Crystal & Symmetry & Case & Theory & Result \\
\hline
Cd$_6$Se$_5$Te & Pm, monoclinic & Zn dopant on a Cd site (site 5 of 6), 1 in 12 & r2SCAN & cell parameter a 7.551 angstrom; b-axis length 4.363 angstrom; length of lattice vector c 10.68 angstrom; average bond length at the dopant site (4 nearest neighbors) 2.503 angstrom; atomic volume change ΔΩ/Ω$_0$ -1.918 % \\
Fe2Ge8As3P5 & P1 & - & r2SCAN & m$_e$* 0.36 m_0 \\